DFT results

cubic perovskite CdCsF3
functional: LDA
remark: doubtful
mh* (harmonic average over directions): 1.029 mₑ